DFT results

[PBEsol+DMFT] Ti₃Pd₁₃ (space group P6̄m2): calculated band gap = 0.00 eV
[hybrid DFT (HSE06)] Ag₂CdSiSe₄ (space group I4̄2m): calculated band gap = 1.37 eV
[hybrid DFT (HSE06)] V₂W₇ (space group P3̄m1): calculated band gap = 0.00 eV
[DFT-PBEsol] Zr₃Ir₂RhIn₃ (space group P6̄2m): calculated band gap = 0.00 eV